First-principles data

| formula | space group | method | bulk modulus B_0 [GPa] |
|---|---|---|---|
| YbRhAs | P-62m | DFT (r2SCAN) | 121 |